Q: What does HSE06 on r²SCAN geometries give for an O vacancy (charge +1; the missing O was bonded to 1 In, 1 Ga and 1 Zn; nearest metals Ga at 1.9 Å, Zn at 2.3 Å, In at 2.5 Å, Ga at 3.2 Å and Zn at 3.2 Å) in amorphous In-Ga-Zn-O (In:Ga:Zn = 1:2:1) (remark: not checked against measurements; a learned potential made the glass; this form is never the stable one in HSE06)?
A: The overall ESR hyperfine broadening from In, Ga and H nuclei (standard deviation σ) is 87.5 mT, the overall ESR hyperfine broadening from In, Ga and H nuclei (standard deviation σ, single dominant nucleus excluded) is 26.0 mT and the normalized participation ratio of the spin density (~170-atom cell) is 0.031.

Task: estimate the r2SCAN meta-GGA result for an O vacancy (charge +1; the missing O was bonded to 3 Ga; nearest metals Ga at 1.8 Å, Ga at 1.8 Å, Ga at 2.0 Å, Ga at 3.3 Å and Ga at 3.5 Å) in amorphous oxide of In and Ga in the atomic ratio 1:5 (remark: not checked against measurements; a learned potential made the glass; this form is never the stable one in HSE06).
Answer: overall ESR hyperfine broadening from In, Ga and H nuclei (standard deviation σ) 88.4 mT, overall ESR hyperfine broadening from In, Ga and H nuclei (standard deviation σ, single dominant nucleus excluded) 12.0 mT and normalized participation ratio of the spin density (~180-atom cell) 0.034